Calculated properties

crystal & theory & remark & thermodynamic energy threshold E_thr at 0 K [eV] \\
\hline
gas-phase ion-pair formation e⁻ + InCl(OMe) → In(OMe)⁺ + Cl⁻ + e⁻ & PBE0-D3(BJ)//ωB97X-D3(BJ) & not checked against measurements & 6.72 \\